Task: estimate the rev-vdW-DF2//r²SCAN+rVV10 result for the etch step (*O)SiF3 + HF(g) + HF(g) → *OH + HF(g) + SiF4(g) (HF breaking the last Si-O back bond, with a second HF as the proton's relay; once the site has reacted with 2 HF) on amorphous SiO2 with 4.1 OH per nm² (at a site where one Si atom starts bonded to F at 1.57, F at 1.57, F at 1.57, O at 1.59 Å, 1.45 nm² cell) (remark: not checked against measurements; one patch of a glass that a learned potential made; one site of one small amorphous model; the surface is metastable, as it has a lower form).
Answer: ΔEco-ads of the two molecules prior to reaction (negative means binding) -1.30 eV, energy change of reaction, separated reactants to products after desorption -0.11 eV, energy of reaction at the most favorable site found, from isolated reactants to desorbed products -0.11 eV, reaction energy to the adsorbed products, referenced to the separated reactants, excluding desorption -0.58 eV and desorption energy of the two gaseous products together 0.47 eV

Task: estimate the ωB97M-V//r²SCAN+rVV10 result for the etch step (*Si)2(*SiH)SiH + H2O(g) + H2O(g) → (*Si)2(*SiH)Si(OH) + H2(g) + H2O(g) (H2O replacing H, with a second H2O as the proton's relay) on Si(100)-(2×1):H with one H on each dimer atom (1.18 nm² supercell) (remark: not checked against measurements).
Answer: ΔEco-ads of the two molecules prior to reaction (negative means binding) -0.68 eV, energy change of reaction, separated reactants to products after desorption -0.53 eV, reaction energy to the adsorbed products, referenced to the separated reactants, excluding desorption -1.05 eV and desorption energy of the two gaseous products together 0.52 eV

Q: What does HSE06-D3(BJ)//r²SCAN+rVV10 with a CCSD(T) cluster correction give for the etch step (*N)2(*NH)Si(OH) + HF(g) + H2O(g) → (*N)2(*NH)SiF + H2O(g) + H2O(g) (HF replacing OH, with H2O as the proton's relay) on β-phase Si3N4 (0001) surface functionalized with NH2 at 6.0 groups/nm² and NH at 6.0 groups/nm² (cell area 1.50 nm²) (remark: not checked against measurements)?
A: The pre-reaction coadsorption energy of the two molecules (negative values indicate binding) is -1.15 eV, the ΣE(isolated products) − ΣE(isolated reactants) is -0.22 eV, the E(adsorbed products) − E(separated reactants) is -1.16 eV and the desorption energy E_des of both gas-phase products is 0.94 eV.

Task: estimate the r²SCAN+rVV10 result for the etch step (*Ge)3GeCl + H2O(g) + H2O(g) → (*Ge)3Ge(OH) + HCl(g) + H2O(g) (H2O replacing Cl, with a second H2O as the proton's relay) on Ge(111), with one Cl on each top Ge atom (1.25 nm² cell) (remark: not checked against measurements).
Answer: pre-reaction coadsorption energy of the two molecules (negative values indicate binding) -0.50 eV, ΣE(isolated products) − ΣE(isolated reactants) 0.52 eV, E(adsorbed products) − E(separated reactants) -0.18 eV and desorption energy E_des of both gas-phase products 0.70 eV

Q: What does r²SCAN+rVV10 give for the etch step *GaF2 + *N + HF(g) + HF(g) → *GaF2-F + *N-H + HF(g) (HF splitting its H-F bond over GaF2 and N, with a second HF as the proton's relay) on GaN(0001), with three F for every four top Ga atoms (1.05 nm² supercell) (remark: not checked against measurements; the polar slab has an unscreened field)?
A: The ΔEco-ads of the two molecules prior to reaction (negative means binding) is -2.60 eV.